First-principles data

We ran r2SCAN on tetragonal CaThBi₂ (P4/mmm, #123) and found that its total magnetic moment per atom is 0.00 μ_B/atom.
When GaV₂O₄ spinel (Fd3̄m, #227) is calculated with PBEsol, the total magnetic moment per atom is 0.00 μ_B/atom.
We ran HSE06 on SrCa3N2F2 (P2/c) and found that its total magnetic moment per atom is 0.00 μ_B/atom.
We ran r2SCAN on hexagonal YCoNi₃B (P6/mmm, #191) (remark: the magnetic order is undecided) and found that its total magnetic moment per atom is 0.00 μ_B/atom.
We ran r2SCAN+rVV10 on RbSrMg2Sn2 (P4/nmm) and found that its total magnetic moment per atom is 0.00 μ_B/atom.
We ran r2SCAN on monoclinic La₂Ru₂Sn (C2/c, #15) and found that its total magnetic moment per atom is 0.00 μ_B/atom.
When trigonal Zr₅₇O₂₃ (P321, #150) is calculated with r2SCAN, the total magnetic moment per atom is 0.00 μ_B/atom.
When Ba6RuSn2 (Fm-3m) is calculated with r2SCAN+rVV10, the total magnetic moment per atom is 0.00 μ_B/atom.
We ran r2SCAN on NaB9As2P8 (C222) and found that its total magnetic moment per atom is 0.00 μ_B/atom.
When hexagonal Ca₂CuGa₂As₃ (P6̄m2, #187) is calculated with r2SCAN+rVV10, the total magnetic moment per atom is 0.00 μ_B/atom.
We ran r2SCAN on tetragonal Zr₂SiAsSe₂ (P4̄m2, #115) and found that its total magnetic moment per atom is 0.00 μ_B/atom.
When Zr15GeO32 (I-42m) is calculated with r2SCAN, the total magnetic moment per atom is 0.00 μ_B/atom.